Computed values

Calculations on Cu2Pd5 (C2/m) with BEEF-vdW yield a density of electronic states g(E) within roughly 0.4 eV on either side of the Fermi level of 1.201 states/eV per atom.
With HSE12, we obtain for Rb2Te5 (C2/m) a theoretical E_g^dir of 1.572 eV.
With hybrid DFT (HSE06), we obtain for the Ag2GeS2Se (110) surface (Cmc2_1) (12.0 Å slab) a theoretical E_g^dir of 2.086 eV.
Calculations on the Pd5Sn (010) surface (C2/m) (8.0 Å slab) with rev-vdW-DF2 yield a work function Φ of 5.0 eV.
With r²SCAN+rVV10, we obtain for Mg_{Nb}[0] (site 1 of 2) in MgNb2O8Zr (C2) (24-atom cell, chemical potentials of the pure elements) a formation energy E_f of 8.1 eV.
With DFT-LDA, we obtain for Ca5Bi2O2 (P4/mmm) a Θ_D (elastic) of 316.9 K.
With r²SCAN+rVV10, we obtain for an atomically thin sheet of Se8V3W (Cm) (1-layer) a density of electronic states g(E) within roughly 0.2 eV on either side of the Fermi level of 0.237 states/eV per atom, a spin polarization near the Fermi level of 1.43 % and a max. atomic spin moment m_s of 1.202 Bohr magnetons.
With DFT (PBEsol), we obtain for a neutral Zr-on-Ta antisite in ZrTa2 (Fd-3m) (24-atom cell) a density of electronic states g(E) within roughly 0.4 eV on either side of the Fermi level of 1.685 states/eV per atom.
With HSE06+D3(BJ), we obtain for Sn_{In} in GeInTe (R-3m) (on 1 of 8 sublattice sites) a substitution energy E_sub of 1.1 eV.
Calculations on Br substituting for O in RuO2 (P42/mnm) (1 in 16) with TPSS yield a density of electronic states g(E) within roughly 0.4 eV on either side of the Fermi level of 0.636 states/eV per atom.
Calculations on Va_{Hf}[0] (site 1 of 4) in C3Hf7 (R-3m) (30-site supercell) with r²SCAN+SOC yield a density of electronic states g(E) within roughly 0.4 eV on either side of the Fermi level of 0.618 states/eV per atom.
Calculations on C5Mo4SiW2 (P3m1) with optB88-vdW yield a density of electronic states g(E) within roughly 0.4 eV on either side of the Fermi level of 0.349 states/eV per atom.
Calculations on Va_{N}[0] (site 6 of 6) in Al5InN6 (P3m1) (48-atom cell, chemical potentials of the pure elements) with PET-OMat-S (machine-learned potential) yield a formation energy E_f of 0.4 eV.
Calculations on Pt_{B}[0] in B2BaPt8Sr (P6/mmm) (36-atom cell, chemical potentials of the pure elements) with DFT (r2SCAN) yield a formation energy E_f of 3.1 eV.
With DFT (PBEsol), we obtain for a neutral Ta vacancy in TaNb2Si2 (P4/mbm) (30-atom cell) a density of electronic states g(E) within roughly 0.4 eV on either side of the Fermi level of 0.456 states/eV per atom.
Calculations on BrI5Ti2 (Amm2) with r²SCAN-L (remark: doubtful: it includes the strain energy of another functional's geometry) yield a formation energy per atom of -1.2 eV/atom.
Calculations on the Nb2Si10TaW2 (001) surface (Fmmm) (11.4 Å slab) with vdW-DF2 yield a density of electronic states g(E) within roughly 0.2 eV on either side of the Fermi level of 0.536 states/eV per atom.
Calculations on the (110) surface of Y5RuAg4 (P4/mmm) (9.9 Å film) with HSE12s yield a theoretical energy gap of 0.0 eV.
With PBEsol+D3(BJ), we obtain for Cl6K2S (Fm-3m) an electron effective mass m* of 0.40 mₑ.
With DFT (r2SCAN), we obtain for Te_{Al} in rhombohedral AlBiO3 (on 1 of 8 sublattice sites) a total magnetization of the cell of 1 Bohr magnetons and a max. atomic spin moment m_s of 0.168 Bohr magnetons.
With hybrid DFT (HSE06), we obtain for the (010) surface of MgSiPAs (Cc) (16.5 Å film) a CBM depth below vacuum of 4.1 eV.
Calculations on the AlCl5Y4 (010) surface (C2/m) (5.6 Å slab) with r²SCAN+D3(BJ)-ATM yield a work function Φ of 3.0 eV.
With DFT (r2SCAN), we obtain for As_{Ge} (site 6 of 9) in Ge9Si7 (P3m1) (on 1 of 27 sublattice sites) a substitution energy E_sub of 0.6 eV.
Calculations on Hg substituting for Al (4-fold site) in Ba7Al4Ge9 (Fmm2) (1 in 8) with r²SCAN+SOC yield a density of electronic states g(E) within roughly 0.4 eV on either side of the Fermi level of 0.304 states/eV per atom.